Computed values

At the r2SCAN meta-GGA level, fcc Al Σ5 (310)[001] symmetric tilt grain boundary with Mg segregant (taking the place of aluminum atoms, 3.96 solute atoms per square nanometre) shows a shortest Mg-Al contact of 2.91 Å and an increase in normal expansion over the pure, solute-free grain boundary of 0.05 Å.